Simulation summary

Calculations on a vacuum-separated HfO$_{2}$ (001) slab containing 6 cation planes and constructed from the antipolar orthorhombic structure (space group Pbca) (indexing cell 10.0 Å × 5.2 Å × 5.0 Å, H$_{2}$O uptake of 2 per 52 Å² per side) with LDA on r²SCAN+rVV10 geometries (remark: not checked against measurements) yield an E$_{rel}$ w.r.t. monoclinic P21/c bulk and H$_{2}$O(g) at 0 K of 242.4 meV per cation and a bulk energy of the parent phase with respect to monoclinic P21/c bulk of 28.9 meV per cation.

With one-shot HSE06 on r²SCAN+rVV10 orbitals and geometries, we obtain for a free-standing ZrO$_{2}$ slab (parent phase: monoclinic P21/c, orientation: (011), cation layers: 8) (2 H$_{2}$O(ads) per side per cell, cell area 38 Å²) (remark: not checked against measurements) an E$_{rel}$ w.r.t. monoclinic P21/c bulk and H$_{2}$O(g) at 0 K of 43.0 meV per cation.